First-principles data

| Compound | Symmetry | System | Theory | Remark | Result |
|---|---|---|---|---|---|
| Ni3AgCu2Sn2 | #65 | +1.6% equibiaxial strain in (100), other strain components zero | r²SCAN | - | density of states within about 0.4 eV of the Fermi level 0.504 states/eV per atom |
| ZrNb2V3N6 | #156 | -1% [0001] uniaxial strain | RPBE | - | density of states within about 0.4 eV of the Fermi level 0.434 states/eV per atom; energy relative to the unstrained cell 1.693 meV/atom; uniaxial stress, positive in tension -5.249 GPa |
| LaTe2 | P63/mmc | - | LDA | doubtful | density of states within about 0.4 eV of the Fermi level 0.588 states/eV per atom |
| Ni | #225 | AFM stacking of FM (001) layers | LDA | doubtful: the average over energy may be far from the value at the Fermi level itself, and can even change the other way | density of states within about 0.4 eV of the Fermi level 2.121 states/eV per atom |
| FeCo2O4 | Fd-3m | - | PBE | - | density of states within about 0.4 eV of the Fermi level 0.513 states/eV per atom; spin polarisation near the Fermi level -79.86 %; largest spin moment on one atom 3.427 μB |
| Co3Pd | #164 | +3% [0001] uniaxial strain | PBE | - | density of states within about 0.4 eV of the Fermi level 1.027 states/eV per atom; spin polarisation near the Fermi level -60.75 %; largest spin moment on one atom 1.975 μB |
| Ba2YBiO6 | #123 | P4/mmm-ordered, unlike-pair fraction 33% | PBEsol | doubtful | density of states within about 0.4 eV of the Fermi level 0.146 states/eV per atom |
| Ti7PdSi8 | #6 | - | LDA | - | density of states within about 0.4 eV of the Fermi level 0.577 states/eV per atom |
| Mn2Ir2SnSi | #31 | (001)-plane biaxial strain: +1% | PBE | - | density of states within about 0.4 eV of the Fermi level 0.507 states/eV per atom; spin polarisation near the Fermi level -16.30 %; largest spin moment on one atom 3.599 μB; energy relative to the unstrained cell 0.963 meV/atom; mean in-plane stress, positive in tension 1.057 GPa |
| RuCo2PdSi8 | P4/mmm | at 4 GPa | PBE | - | density of states within about 0.4 eV of the Fermi level 0.320 states/eV per atom |
| PtMo3Te8 | #25 | (010)-plane biaxial strain: +1.5% | LDA | - | density of states within about 0.4 eV of the Fermi level 0.428 states/eV per atom |
| TiMn2 Laves phase | - | (0001)-plane biaxial strain: -2% | PBEsol | - | density of states within about 0.4 eV of the Fermi level 1.236 states/eV per atom; mean in-plane stress, positive in tension -7.762 GPa |
| MnFe2Pd4Ni5 | #25 | (001)-plane biaxial strain: +2% | r²SCAN | - | density of states within about 0.4 eV of the Fermi level 0.559 states/eV per atom; spin polarisation near the Fermi level -51.64 %; largest spin moment on one atom 3.802 μB |
| CaMg4Y | #187 | (0001)-plane biaxial strain: +1.6% | r²SCAN | - | density of states within about 0.4 eV of the Fermi level 0.723 states/eV per atom |
| Mo2ZrN3 | #164 | - | RPBE | - | density of states within about 0.4 eV of the Fermi level 0.558 states/eV per atom |
| lacunar spinel V4AlS8 | #216 | - | PBEsol | - | density of states within about 0.4 eV of the Fermi level 0.484 states/eV per atom; largest spin moment on one atom 1.056 μB |
| TaSi3C4 | #156 | uniaxial ε_[11-20] = +1.6%, ε⊥ = 0 | GFN1-xTB (tight binding) | - | density of states within about 0.4 eV of the Fermi level 0.260 states/eV per atom |
| HfZr2N3 | #12 | ordered variant in Immm | PBE | - | density of states within about 0.4 eV of the Fermi level 0.313 states/eV per atom |
| Fe3Co2Pt7 | P-4m2 | - | PBE | - | density of states within about 0.4 eV of the Fermi level 0.811 states/eV per atom; spin polarisation near the Fermi level -34.24 %; largest spin moment on one atom 3.079 μB |
| Ga3B3N5As | #156 | P = 1 GPa | r²SCAN | - | density of states within about 0.4 eV of the Fermi level 0.109 states/eV per atom |
| Hf2NbTi5Si8 | Pmm2 | -2.4% biaxial strain in the (010) plane | PBEsol | - | density of states within about 0.4 eV of the Fermi level 0.595 states/eV per atom; energy relative to the unstrained cell 8.217 meV/atom; mean in-plane stress, positive in tension -3.115 GPa |
| skutterudite-type NiSb3 | - | - | revPBE | - | density of states within about 0.4 eV of the Fermi level 0.505 states/eV per atom |
| GaAl5PAs5 | #156 | (0001)-plane biaxial strain: -2.25% | revPBE+D3 | - | density of states within about 0.4 eV of the Fermi level 0.288 states/eV per atom |
| Cu2AsCl | #187 | - | LDA | - | density of states within about 0.4 eV of the Fermi level 0.280 states/eV per atom |